Relaxed structures from a DFT study of Si on Hf's site next to a vacancy of O in HfO2 (P21/c)

They can include metastable forms and reference structures, such as a clean host or a free molecule. Learned potentials proposed many of the starting structures, and made any amorphous part.

A periodic cell (Hf47O95Si, charge -4), relaxed in HSE06:
143
Lattice="-4.2489 10.3633 -5.2169 4.2489 10.3633 5.2169 11.0918 -5.1816 -5.2374" pbc="T T T"
O 5.986 6.636 -7.807
O 6.51 3.708 -7.679
O 6.709 9.063 -7.731
O 8.479 0.86 -7.059
O 8.496 11.264 -7.053
O 3.325 6.004 -7.031
O 8.513 6.085 -6.873
Hf 5.145 4.989 -6.812
Hf 5.1 10.113 -6.77
Hf 7.286 2.372 -6.35
Hf 2.18 7.543 -6.328
Hf 7.295 7.51 -6.342
O 9.043 3.419 -6.088
O 3.942 8.599 -6.055
O 9 -1.689 -6.041
O 3.908 3.477 -6.014
O 9.023 8.677 -6.014
O 10.763 -3.817 -5.48
O 5.735 1.257 -5.356
O 0.661 11.691 -5.356
O 10.843 1.242 -5.337
O 0.646 6.409 -5.321
O 5.746 6.415 -5.278
O 10.884 6.448 -5.317
O 5.727 11.615 -5.349
O 10.849 11.572 -5.348
O 1.276 9.079 -5.179
O 6.24 3.923 -5.093
O 6.212 9.119 -5.115
O 8.046 1.723 -4.423
O 2.952 6.881 -4.424
O 8.019 6.949 -4.355
O -2.036 11.927 -4.421
O 2.919 12.077 -4.419
O 8.052 12.075 -4.437
Hf 9.757 2.807 -4.156
Hf 9.761 7.987 -4.151
Hf -0.486 8.167 -4.229
Si -1.711 10.27 -4.165
Hf 9.803 13.216 -4.158
Hf 9.826 -2.464 -4.13
Hf 4.658 2.824 -4.146
Hf 4.643 7.992 -4.15
Hf -0.413 13.221 -4.13
Hf 4.623 13.153 -4.144
Hf 6.886 0.196 -3.704
Hf 11.982 0.216 -3.711
Hf 1.731 5.431 -3.692
Hf 6.861 5.409 -3.697
Hf 11.986 5.393 -3.704
Hf 1.637 10.55 -3.706
Hf 6.877 10.586 -3.718
Hf 12.007 10.603 -3.747
Hf 6.867 15.758 -3.7
O 8.62 -0.883 -3.436
O 3.463 4.306 -3.393
O 8.591 4.326 -3.441
O 3.457 9.491 -3.431
O 8.588 9.497 -3.421
O 3.484 14.696 -3.447
O 8.553 14.675 -3.439
O 10.421 11.627 -2.766
O 5.334 1.341 -2.737
O 10.419 1.342 -2.745
O 0.19 6.524 -2.703
O 5.295 6.525 -2.704
O 10.401 6.502 -2.734
O 5.312 11.693 -2.746
O 0.23 11.814 -2.668
O 5.279 16.871 -2.738
O 5.825 -1.344 -2.543
O 0.672 3.827 -2.483
O 10.876 3.849 -2.508
O 5.776 3.856 -2.494
O 0.71 9.025 -2.469
O 5.787 9.026 -2.515
O 10.9 9.003 -2.527
O 5.763 14.2 -2.5
O 0.681 14.255 -2.499
O 2.495 0.86 -1.819
O 7.636 0.851 -1.819
O 7.594 6.028 -1.776
O 2.507 6.072 -1.809
O 12.715 6.063 -1.839
O 2.497 11.229 -1.815
O 7.616 11.232 -1.813
O 2.43 16.29 -1.768
Hf 4.195 10.15 -1.565
Hf 9.348 10.147 -1.552
Hf 4.182 -0.247 -1.457
Hf -0.896 4.963 -1.527
Hf 4.201 4.964 -1.524
Hf 9.334 4.972 -1.529
Hf -0.966 10.189 -1.52
Hf -0.887 15.337 -1.506
Hf 4.21 15.345 -1.519
O 3.302 18.673 -1.16
Hf 1.289 2.329 -1.071
Hf 6.453 2.352 -1.113
Hf 11.547 2.381 -1.09
Hf 1.295 7.564 -1.096
Hf 6.433 7.566 -1.091
Hf 11.568 7.56 -1.097
Hf 1.339 12.745 -1.076
Hf 6.461 12.759 -1.095
Hf 1.359 17.98 -1.077
O 8.164 3.445 -0.832
O 3.015 3.48 -0.764
O 13.14 3.553 -0.8
O 3.041 8.646 -0.808
O 8.164 8.627 -0.828
O 3.083 13.788 -0.823
O 4.868 6.445 -0.112
O 9.975 6.445 -0.126
O 4.89 11.616 -0.144
O 0.11 19.332 -0.072
O 0.273 3.915 0.126
O 10.431 3.926 0.108
O 5.365 3.953 0.107
O 0.249 9.085 0.144
O 5.357 9.11 0.076
O 10.466 9.114 0.083
O 0.268 14.273 0.111
O 5.361 14.286 0.121
O 2.082 6.892 0.796
O 7.159 6.95 0.834
O 12.281 6.906 0.788
O 2.102 12.061 0.802
O 7.182 12.116 0.797
O 2.067 17.3 0.789
Hf 3.789 8 1.075
Hf 8.897 8.015 1.098
Hf 3.81 13.16 1.081
Hf 6.01 5.416 1.54
Hf 6.025 10.578 1.489
O 7.776 9.576 1.733
O 2.609 4.299 1.813
O 2.61 9.477 1.822
O 2.633 14.671 1.784
O 4.44 6.561 2.5
O 4.468 11.691 2.454
O 4.971 9.063 2.661
Hf 3.376 10.144 3.724

A periodic cell (Hf47O95Si, charge -3, net moment 1 μB), relaxed in HSE06:
143
Lattice="-4.2489 10.3633 -5.2169 4.2489 10.3633 5.2169 11.0918 -5.1816 -5.2374" pbc="T T T"
O 5.984 6.642 -7.8
O 6.524 3.712 -7.676
O 6.708 9.068 -7.732
O 8.477 0.856 -7.058
O 8.502 11.262 -7.057
O 3.326 5.998 -7.025
Hf 5.154 4.987 -6.808
O 8.473 6.067 -6.797
Hf 5.104 10.121 -6.771
Hf 7.282 2.367 -6.344
Hf 2.203 7.544 -6.335
Hf 7.276 7.526 -6.326
O 9.041 3.404 -6.081
O 3.941 8.605 -6.05
O 9.002 -1.69 -6.045
O 3.911 3.475 -6.012
O 9.02 8.67 -6.013
O 10.765 -3.812 -5.479
O 10.843 1.244 -5.353
O 5.742 11.622 -5.352
O 10.855 11.575 -5.353
O 5.732 1.254 -5.35
O 0.626 6.429 -5.32
O 5.736 6.418 -5.27
O 10.877 6.45 -5.312
O 0.669 11.672 -5.346
O 1.241 9.068 -5.166
O 6.241 3.922 -5.091
O 6.208 9.124 -5.112
O 8.042 1.721 -4.413
O 2.943 6.887 -4.422
O -2.054 11.933 -4.404
O 2.929 12.077 -4.416
O 8.065 12.086 -4.433
O 8 6.975 -4.322
Hf 9.756 2.799 -4.15
Hf -0.448 8.051 -4.242
Hf 4.641 13.154 -4.15
Hf 9.824 13.227 -4.154
Hf 9.826 -2.464 -4.125
Hf 4.663 2.818 -4.145
Hf 4.652 7.985 -4.145
Hf 9.754 7.988 -4.142
Si -1.721 10.311 -4.1
Hf -0.41 13.22 -4.133
Hf 6.884 0.193 -3.698
Hf 11.983 0.215 -3.718
Hf 1.748 5.415 -3.692
Hf 6.864 5.407 -3.694
Hf 11.991 5.392 -3.695
Hf 1.684 10.556 -3.707
Hf 6.887 10.594 -3.72
Hf 11.998 10.594 -3.74
Hf 6.874 15.757 -3.7
O 3.49 14.692 -3.451
O 8.617 -0.885 -3.432
O 3.465 4.305 -3.392
O 8.603 4.334 -3.447
O 3.456 9.488 -3.43
O 8.596 9.51 -3.421
O 8.568 14.68 -3.443
O 10.422 11.632 -2.764
O 5.325 1.335 -2.728
O 10.424 1.34 -2.748
O 0.194 6.535 -2.73
O 5.291 6.52 -2.7
O 10.405 6.506 -2.728
O 5.311 11.689 -2.748
O 0.199 11.764 -2.694
O 5.279 16.871 -2.731
O 5.811 -1.347 -2.529
O 0.669 3.829 -2.489
O 10.888 3.847 -2.508
O 5.777 3.852 -2.493
O 0.62 9.039 -2.524
O 5.785 9.024 -2.515
O 10.905 9.009 -2.527
O 0.679 14.23 -2.503
O 5.77 14.195 -2.507
O 2.478 0.841 -1.796
O 7.633 0.848 -1.813
O 7.591 6.017 -1.767
O 2.493 6.064 -1.805
O 12.72 6.057 -1.832
O 2.486 11.218 -1.819
O 7.614 11.23 -1.809
O 2.432 16.284 -1.769
Hf 4.209 10.152 -1.561
Hf 4.174 -0.247 -1.452
Hf -0.904 4.956 -1.525
Hf 4.201 4.964 -1.523
Hf 9.338 4.971 -1.529
Hf 9.347 10.148 -1.548
Hf -0.998 10.196 -1.462
Hf -0.895 15.323 -1.509
Hf 4.211 15.332 -1.532
Hf 1.281 2.338 -1.078
Hf 6.455 2.354 -1.114
Hf 11.566 2.384 -1.089
Hf 1.286 7.575 -1.106
Hf 6.435 7.561 -1.093
Hf 11.569 7.558 -1.094
Hf 1.332 12.735 -1.079
Hf 6.467 12.758 -1.094
Hf 1.316 17.946 -1.115
O 3.217 18.71 -1.095
O 8.171 3.439 -0.836
O 3.02 3.467 -0.766
O 13.19 3.536 -0.803
O 8.162 8.628 -0.826
O 3.027 8.651 -0.823
O 3.078 13.778 -0.833
O 4.866 6.443 -0.114
O 9.975 6.443 -0.121
O 4.889 11.619 -0.145
O 0.181 19.359 -0.054
O 0.273 3.916 0.122
O 5.367 3.947 0.106
O 10.447 3.929 0.103
O 0.247 9.089 0.136
O 5.347 9.111 0.071
O 10.465 9.112 0.088
O 0.266 14.273 0.109
O 5.357 14.296 0.111
O 2.069 6.899 0.782
O 7.157 6.947 0.835
O 12.282 6.909 0.791
O 2.095 12.067 0.801
O 7.179 12.112 0.805
O 2.052 17.34 0.807
Hf 3.779 7.997 1.064
Hf 8.9 8.009 1.094
Hf 3.806 13.16 1.073
Hf 6.015 5.409 1.531
Hf 6.024 10.573 1.491
O 2.611 4.297 1.808
O 2.612 9.482 1.817
O 7.765 9.558 1.754
O 2.638 14.688 1.77
O 4.434 6.542 2.488
O 4.469 11.691 2.45
O 4.957 9.043 2.651
Hf 3.39 10.15 3.724

A periodic cell (Hf47O95Si, charge -2), relaxed in HSE06:
143
Lattice="-4.2489 10.3633 -5.2169 4.2489 10.3633 5.2169 11.0918 -5.1816 -5.2374" pbc="T T T"
O 5.989 6.635 -7.795
O 6.477 3.696 -7.657
O 6.707 9.059 -7.736
O 8.573 6.06 -7.197
O 8.495 11.258 -7.051
O 8.478 0.862 -7.047
O 3.307 6.03 -7.02
Hf 5.113 4.978 -6.797
Hf 5.096 10.119 -6.774
Hf 7.284 7.513 -6.371
Hf 7.285 2.366 -6.346
Hf 2.183 7.547 -6.302
O 9.042 3.466 -6.102
O 9.023 8.632 -6.053
O 8.984 -1.68 -6.03
O 3.887 3.485 -6.003
O 3.899 8.644 -6.019
O -1.232 8.699 -5.961
O 10.747 -3.796 -5.506
O 5.738 1.253 -5.357
O 10.851 1.252 -5.351
O 5.74 6.421 -5.283
O 10.885 6.443 -5.338
O 0.612 6.455 -5.322
O 0.643 11.633 -5.344
O 5.725 11.603 -5.348
O 10.869 11.55 -5.345
O 6.229 3.919 -5.093
O 1.099 9.112 -5.094
O 6.23 9.08 -5.141
O 8.09 6.819 -4.518
O 8.056 1.718 -4.433
O 2.933 6.897 -4.413
O -2.069 12.022 -4.417
O 2.933 12.081 -4.426
O 8.056 12.058 -4.445
Hf 4.651 2.817 -4.153
Hf 9.764 2.802 -4.157
Hf 9.759 7.97 -4.168
Hf 9.819 -2.465 -4.14
Hf 4.656 7.978 -4.148
Hf -0.51 8.071 -4.093
Hf -0.424 13.203 -4.13
Hf 4.645 13.172 -4.139
Hf 9.774 13.217 -4.149
Hf 6.902 0.205 -3.711
Hf 11.986 0.211 -3.715
Hf 1.742 5.409 -3.693
Hf 6.862 5.391 -3.71
Hf 12 5.397 -3.694
Hf 1.75 10.587 -3.7
Hf 6.877 10.576 -3.729
Hf 11.983 10.577 -3.721
Hf 6.86 15.766 -3.704
Si -2.63 10.557 -3.611
O 8.607 -0.893 -3.423
O 3.462 4.301 -3.398
O 8.578 4.291 -3.43
O 8.563 9.441 -3.426
O 3.469 9.489 -3.422
O 3.469 14.677 -3.415
O 8.534 14.676 -3.422
O 10.416 1.337 -2.752
O 10.41 11.619 -2.768
O 5.323 1.331 -2.741
O 0.189 6.535 -2.724
O 5.3 6.515 -2.713
O 10.401 6.504 -2.749
O 0.25 11.75 -2.704
O 5.312 11.69 -2.749
O 5.274 16.888 -2.733
O 5.791 -1.334 -2.496
O 0.668 3.835 -2.486
O 5.778 3.848 -2.496
O 10.876 3.847 -2.518
O 0.665 9.023 -2.477
O 5.787 9.02 -2.526
O 10.896 9.009 -2.522
O 0.691 14.243 -2.485
O 5.765 14.205 -2.502
O 2.529 0.892 -1.84
O 7.63 0.867 -1.823
O 2.502 6.056 -1.811
O 7.627 6.073 -1.84
O 12.712 6.07 -1.843
O 2.516 11.23 -1.808
O 7.623 11.237 -1.843
O 2.503 16.42 -1.79
Hf 9.342 10.145 -1.555
Hf 4.222 -0.204 -1.524
Hf -0.905 4.949 -1.513
Hf 4.21 4.958 -1.521
Hf 9.333 4.966 -1.544
Hf 4.226 10.148 -1.546
Hf -0.832 10.158 -1.481
Hf -0.899 15.323 -1.514
Hf 4.218 15.347 -1.521
Hf 1.306 2.335 -1.065
Hf 6.448 2.37 -1.108
Hf 11.547 2.378 -1.094
Hf 1.326 7.545 -1.079
Hf 6.437 7.557 -1.098
Hf 11.563 7.559 -1.098
Hf 6.459 12.746 -1.102
Hf 1.347 12.751 -1.08
Hf 1.283 17.965 -1.074
O 3.037 3.479 -0.774
O 8.145 3.468 -0.817
O 13.112 3.57 -0.785
O 3.045 8.648 -0.81
O 8.145 8.655 -0.808
O 3.06 13.825 -0.808
O 4.874 6.441 -0.112
O 9.974 6.442 -0.134
O 4.888 11.625 -0.143
O 0.078 19.299 -0.099
O 0.261 3.927 0.121
O 5.376 3.939 0.11
O 10.426 3.926 0.107
O 0.267 9.086 0.138
O 5.36 9.11 0.075
O 10.458 9.112 0.1
O 0.248 14.255 0.119
O 5.358 14.296 0.116
O 2.084 6.894 0.792
O 7.185 6.904 0.788
O 12.279 6.903 0.786
O 2.098 12.069 0.798
O 7.205 12.066 0.771
O 2.032 17.359 0.87
Hf 3.794 7.998 1.077
Hf 8.904 7.994 1.072
Hf 3.807 13.166 1.086
Hf 6.012 5.417 1.539
Hf 6.016 10.576 1.5
O 2.626 4.316 1.805
O 2.608 9.473 1.825
O 7.729 9.476 1.818
O 2.627 14.681 1.79
O 4.475 11.683 2.446
O 4.436 6.538 2.498
O 4.962 9.046 2.656
Hf 3.367 10.148 3.723

A periodic cell (Hf47O95Si), relaxed in HSE06:
143
Lattice="-4.2489 10.3633 -5.2169 4.2489 10.3633 5.2169 11.0918 -5.1816 -5.2374" pbc="T T T"
Si 8.161 5.729 -8.543
O 6.543 6.406 -8.076
O 6.527 3.703 -7.658
O 6.637 9.006 -7.728
O 3.435 6.103 -7.083
O 8.491 11.267 -7.064
O 8.496 0.872 -7.047
O 8.68 6.277 -6.995
Hf 5.123 4.916 -6.781
Hf 5.082 10.153 -6.773
Hf 7.295 2.353 -6.335
Hf 2.232 7.556 -6.337
Hf 7.306 7.628 -6.282
O 9.005 3.513 -6.076
O 9.003 -1.684 -6.021
O 3.893 3.505 -5.996
O 3.912 8.658 -6.02
O 8.993 8.738 -5.96
O -1.223 8.699 -5.945
O 10.75 -3.796 -5.529
O 10.843 1.278 -5.368
O 5.757 6.456 -5.406
O 5.741 1.26 -5.342
O 10.871 6.436 -5.317
O 0.612 6.46 -5.332
O 0.607 11.624 -5.326
O 5.73 11.626 -5.347
O 10.88 11.589 -5.341
O 6.22 3.93 -5.085
O 1.128 9.103 -5.126
O 6.216 9.117 -5.112
O 8.06 1.721 -4.427
O 2.944 6.866 -4.447
O 8.055 6.897 -4.426
O 2.928 12.072 -4.424
O 8.07 12.063 -4.445
O -2.276 12.117 -4.304
Hf 9.834 -2.437 -4.193
Hf 9.76 2.805 -4.152
Hf -0.401 7.88 -4.214
Hf 9.807 13.212 -4.151
Hf 4.666 2.799 -4.135
Hf 4.649 7.985 -4.143
Hf 9.769 8.002 -4.12
Hf -0.467 13.19 -4.108
Hf 4.654 13.171 -4.148
Hf 6.901 0.198 -3.71
Hf 11.986 0.225 -3.715
Hf 1.79 5.363 -3.686
Hf 6.874 5.4 -3.71
Hf 12.005 5.399 -3.682
Hf 1.749 10.589 -3.718
Hf 6.887 10.599 -3.71
Hf 11.989 10.576 -3.714
Hf 6.886 15.762 -3.712
O 8.601 -0.897 -3.428
O 3.469 4.269 -3.371
O 8.585 4.31 -3.429
O 3.434 9.456 -3.411
O 8.565 9.46 -3.381
O 3.465 14.672 -3.414
O 8.565 14.664 -3.415
O 10.416 1.329 -2.754
O 10.422 11.625 -2.754
O 5.315 1.326 -2.727
O 0.229 6.485 -2.735
O 5.301 6.504 -2.749
O 10.406 6.512 -2.727
O 0.179 11.686 -2.725
O 5.301 11.692 -2.744
O 5.317 16.873 -2.718
O 0.453 9.02 -2.585
O 5.796 -1.339 -2.511
O 0.676 3.821 -2.493
O 5.785 3.845 -2.484
O 10.882 3.844 -2.525
O 5.767 9.023 -2.514
O 10.909 9.018 -2.512
O 0.664 14.211 -2.488
O 5.784 14.21 -2.511
O 2.515 0.883 -1.811
O 7.616 0.87 -1.82
O 2.516 6.051 -1.809
O 7.613 6.055 -1.817
O 12.721 6.066 -1.841
O 2.47 11.207 -1.819
O 7.625 11.255 -1.827
O 2.501 16.43 -1.786
Hf 4.224 -0.207 -1.533
Hf 4.219 4.943 -1.502
Hf -0.896 4.955 -1.521
Hf 9.332 4.969 -1.538
Hf 4.215 10.146 -1.542
Hf 9.339 10.149 -1.536
Hf -0.891 15.35 -1.508
Hf 4.204 15.327 -1.549
Hf -0.852 10.173 -1.433
Hf 1.295 2.342 -1.094
Hf 6.438 2.374 -1.094
Hf 11.56 2.386 -1.09
Hf 1.32 7.539 -1.095
Hf 6.44 7.557 -1.099
Hf 11.565 7.555 -1.094
Hf 1.336 12.745 -1.078
Hf 6.45 12.745 -1.1
Hf 1.283 17.992 -1.063
O 3.027 3.454 -0.75
O 8.144 3.463 -0.813
O 13.177 3.536 -0.792
O 3.009 8.657 -0.817
O 8.141 8.656 -0.792
O 3.053 13.809 -0.822
O 4.884 11.626 -0.15
O 4.876 6.44 -0.122
O 9.995 6.443 -0.118
O 0.152 19.39 -0.012
O 5.348 3.926 0.131
O 10.443 3.931 0.099
O 0.247 3.955 0.112
O 0.255 9.107 0.101
O 5.336 9.11 0.082
O 10.462 9.108 0.099
O 0.254 14.265 0.123
O 5.353 14.305 0.102
O 2.069 6.886 0.763
O 7.184 6.899 0.795
O 12.332 6.885 0.778
O 2.09 12.073 0.794
O 7.2 12.073 0.777
O 2.057 17.345 0.867
Hf 3.784 7.997 1.074
Hf 8.904 7.987 1.076
Hf 3.801 13.16 1.077
Hf 6.005 5.42 1.538
Hf 6.015 10.574 1.5
O 2.604 4.314 1.835
O 2.602 9.466 1.82
O 7.723 9.472 1.826
O 2.631 14.68 1.792
O 4.472 11.679 2.432
O 4.431 6.536 2.495
O 4.946 9.04 2.672
Hf 3.376 10.147 3.722

A periodic cell (Hf47O95Si, charge +2), relaxed in HSE06:
143
Lattice="-4.2489 10.3633 -5.2169 4.2489 10.3633 5.2169 11.0918 -5.1816 -5.2374" pbc="T T T"
O 7.131 6.164 -7.865
O 6.561 8.922 -7.788
O 6.485 3.647 -7.608
O 8.512 0.938 -7.088
O 3.441 6.121 -7.08
O 8.477 11.203 -7.018
Hf 5.055 10.167 -6.784
Hf 5.088 4.878 -6.727
Hf 7.303 2.346 -6.293
Hf 2.203 7.564 -6.323
Hf 7.259 7.635 -6.304
O 9.045 8.535 -6.122
O 8.949 -1.598 -6.03
O 3.869 3.491 -5.993
O 8.968 3.593 -5.973
O 3.887 8.689 -6.006
O -1.249 8.73 -5.937
O 10.728 -3.711 -5.479
O 10.845 1.299 -5.361
O 10.854 6.413 -5.368
O 5.728 6.463 -5.43
O 10.889 11.696 -5.364
O 5.733 1.249 -5.349
O 0.589 6.485 -5.327
O 0.623 11.631 -5.328
O 5.77 11.621 -5.35
O 6.243 9.085 -5.154
O 6.188 3.917 -5.057
O 1.09 9.116 -5.092
O 8.143 6.714 -4.643
O -2.228 11.86 -4.479
O 8.065 1.707 -4.42
O 2.943 6.871 -4.449
O 2.948 12.074 -4.424
O 8.076 12.107 -4.402
Hf 9.744 -2.299 -4.294
Hf 4.631 7.981 -4.151
Hf 9.766 7.954 -4.17
Hf 4.633 2.794 -4.119
Hf 9.759 2.802 -4.124
Hf -0.472 7.989 -4.146
Hf -0.49 13.141 -4.137
Hf 4.665 13.184 -4.141
Hf 9.797 13.197 -4.084
Si -3.079 10.568 -3.845
Hf 6.851 0.217 -3.711
Hf 11.986 0.223 -3.723
Hf 1.759 5.389 -3.711
Hf 6.88 5.376 -3.713
Hf 12.01 5.397 -3.695
Hf 1.769 10.599 -3.719
Hf 6.876 10.592 -3.713
Hf 11.975 10.585 -3.723
Hf 6.892 15.782 -3.706
O 8.541 9.403 -3.454
O 8.556 -0.849 -3.431
O 3.441 4.265 -3.379
O 8.566 4.259 -3.363
O 3.437 9.46 -3.4
O 3.466 14.662 -3.395
O 8.602 14.711 -3.418
O -1.83 9.655 -3.242
O 5.311 6.499 -2.768
O 10.411 6.504 -2.755
O 10.401 11.591 -2.77
O 5.295 1.336 -2.724
O 10.441 1.318 -2.736
O 0.205 6.52 -2.737
O 0.125 11.667 -2.714
O 5.298 11.694 -2.741
O 5.32 16.88 -2.722
O 5.774 -1.323 -2.5
O 0.655 3.847 -2.529
O 10.917 3.842 -2.502
O 5.774 3.851 -2.475
O 0.601 9.009 -2.496
O 5.764 9.031 -2.521
O 10.891 9.006 -2.534
O 0.657 14.193 -2.513
O 5.795 14.22 -2.512
O 2.518 0.917 -1.863
O 7.655 6.115 -1.885
O 7.625 11.243 -1.854
O 7.615 0.899 -1.823
O 2.506 6.045 -1.821
O 12.72 6.081 -1.834
O 2.468 11.227 -1.82
O 2.517 16.462 -1.831
Hf -0.885 5.015 -1.56
Hf 9.327 10.134 -1.555
Hf 4.212 -0.195 -1.533
Hf 4.206 4.942 -1.514
Hf 9.337 4.963 -1.533
Hf -0.766 10.079 -1.452
Hf 4.208 10.142 -1.531
Hf -0.884 15.336 -1.54
Hf 4.229 15.336 -1.54
Hf 1.289 2.375 -1.138
Hf 6.442 2.387 -1.087
Hf 11.604 2.393 -1.072
Hf 1.356 7.523 -1.077
Hf 6.435 7.552 -1.11
Hf 11.52 7.569 -1.113
Hf 1.329 12.748 -1.098
Hf 6.427 12.724 -1.109
Hf 1.368 17.914 -1.103
O 8.136 3.503 -0.773
O 13.378 3.476 -0.774
O 3.025 8.655 -0.78
O 8.125 8.667 -0.794
O 3.021 13.85 -0.812
O 2.999 3.454 -0.749
O 4.875 6.429 -0.135
O 9.999 6.447 -0.126
O 4.859 11.627 -0.144
O 5.317 3.903 0.129
O 10.489 3.928 0.098
O 0.249 3.998 0.068
O 0.269 9.092 0.116
O 5.336 9.098 0.123
O 10.445 9.103 0.093
O 0.19 14.306 0.098
O 5.343 14.307 0.084
O 0.34 19.853 0.357
O 2.084 6.874 0.803
O 7.195 6.862 0.759
O 12.338 6.905 0.763
O 7.188 12.043 0.751
O 2.052 12.099 0.791
O 2.065 17.309 0.81
Hf 3.786 8.002 1.11
Hf 8.884 7.987 1.072
Hf 3.777 13.18 1.062
Hf 6.004 5.388 1.496
Hf 6.009 10.578 1.508
O 2.566 4.252 1.825
O 7.688 9.442 1.843
O 2.617 9.498 1.837
O 2.599 14.68 1.798
O 4.438 6.49 2.479
O 4.446 11.692 2.45
O 4.903 9.033 2.796
Hf 3.359 10.231 3.739

A periodic cell (Hf47O95Si, charge +1, net moment 1 μB), relaxed in HSE06:
143
Lattice="-4.2489 10.3633 -5.2169 4.2489 10.3633 5.2169 11.0918 -5.1816 -5.2374" pbc="T T T"
Si 7.933 5.41 -9.11
O 6.818 6.235 -8.102
O 6.621 8.912 -7.751
O 6.509 3.663 -7.614
O 8.509 0.916 -7.063
O 3.439 6.11 -7.077
O 8.5 11.234 -7.037
Hf 5.103 10.127 -6.763
Hf 5.097 4.882 -6.742
Hf 7.383 7.512 -6.366
Hf 7.298 2.341 -6.286
Hf 2.208 7.556 -6.308
O 8.98 -1.634 -5.996
O 3.88 3.489 -5.984
O 8.958 3.555 -5.97
O 9.044 8.621 -6.049
O 3.895 8.675 -6.003
O -1.248 8.732 -5.936
O 10.733 -3.714 -5.553
O 5.788 6.443 -5.469
O 10.845 1.291 -5.356
O 10.891 11.705 -5.361
O 5.74 1.243 -5.332
O 10.856 6.45 -5.342
O 0.59 6.488 -5.313
O 0.619 11.622 -5.323
O 5.778 11.62 -5.349
O 6.194 3.91 -5.05
O 1.094 9.11 -5.091
O 6.255 9.083 -5.137
O 8.105 6.814 -4.508
O 2.968 6.856 -4.455
O -2.266 11.881 -4.472
O 8.072 1.694 -4.408
O 2.945 12.067 -4.419
O 8.088 12.092 -4.41
Hf 9.816 -2.383 -4.225
Hf 4.67 7.988 -4.164
Hf 4.645 2.792 -4.11
Hf 9.767 2.801 -4.123
Hf -0.484 8.009 -4.127
Hf 9.775 7.981 -4.14
Hf -0.492 13.141 -4.123
Hf 4.664 13.173 -4.138
Hf 9.799 13.197 -4.088
Hf 6.895 0.194 -3.69
Hf 11.994 0.221 -3.718
Hf 1.76 5.406 -3.698
Hf 6.889 5.379 -3.707
Hf 11.993 5.402 -3.706
Hf 1.759 10.586 -3.7
Hf 6.886 10.578 -3.719
Hf 11.986 10.588 -3.71
Hf 6.892 15.775 -3.7
O 8.599 -0.895 -3.413
O 3.437 4.26 -3.368
O 8.581 4.273 -3.369
O 3.444 9.447 -3.401
O 8.568 9.439 -3.416
O 3.47 14.664 -3.395
O 8.579 14.672 -3.407
O -1.915 9.673 -3.263
O 5.319 6.496 -2.777
O 10.409 11.602 -2.757
O 5.318 1.323 -2.717
O 10.449 1.308 -2.733
O 0.199 6.533 -2.729
O 10.411 6.505 -2.735
O 0.154 11.69 -2.714
O 5.308 11.686 -2.747
O 5.319 16.873 -2.711
O 5.782 -1.336 -2.491
O 5.772 3.843 -2.466
O 10.918 3.837 -2.496
O 0.657 3.853 -2.518
O 0.535 9.05 -2.511
O 5.776 9.025 -2.513
O 10.908 9.01 -2.511
O 0.662 14.205 -2.501
O 5.792 14.214 -2.505
O 2.528 0.912 -1.863
O 7.637 0.872 -1.808
O 2.501 6.067 -1.817
O 7.638 6.075 -1.839
O 12.719 6.075 -1.843
O 2.486 11.234 -1.82
O 7.629 11.242 -1.839
O 2.517 16.46 -1.819
Hf 4.223 -0.2 -1.531
Hf 4.199 4.943 -1.512
Hf -0.892 4.989 -1.528
Hf 9.345 4.963 -1.523
Hf 4.214 10.139 -1.536
Hf 9.334 10.138 -1.537
Hf -0.912 10.17 -1.456
Hf -0.878 15.342 -1.522
Hf 4.232 15.336 -1.531
Hf 1.299 2.373 -1.154
Hf 6.453 2.367 -1.083
Hf 11.605 2.388 -1.074
Hf 6.442 7.545 -1.105
Hf 1.317 7.563 -1.087
Hf 11.552 7.569 -1.089
Hf 1.328 12.744 -1.093
Hf 6.44 12.724 -1.108
Hf 1.367 17.921 -1.102
O 8.147 3.482 -0.779
O 13.367 3.48 -0.775
O 3.013 8.664 -0.787
O 8.137 8.656 -0.788
O 3.027 13.849 -0.809
O 3.002 3.458 -0.741
O 4.874 11.626 -0.154
O 4.877 6.429 -0.138
O 10.008 6.443 -0.11
O 5.318 3.899 0.138
O 10.486 3.925 0.105
O 0.26 3.976 0.095
O 0.234 9.115 0.119
O 5.335 9.095 0.117
O 10.46 9.095 0.111
O 0.225 14.322 0.113
O 5.348 14.312 0.093
O 0.311 19.841 0.316
O 2.076 6.88 0.789
O 7.192 6.87 0.776
O 12.36 6.875 0.774
O 7.197 12.044 0.759
O 2.068 12.089 0.789
O 2.06 17.315 0.82
Hf 3.777 7.998 1.098
Hf 8.895 7.981 1.081
Hf 3.783 13.182 1.061
Hf 6.004 5.385 1.502
Hf 6.017 10.574 1.499
O 2.574 4.249 1.842
O 7.699 9.441 1.842
O 2.61 9.494 1.823
O 2.605 14.676 1.813
O 4.465 11.689 2.421
O 4.445 6.5 2.475
O 4.907 9.031 2.781
Hf 3.354 10.22 3.712
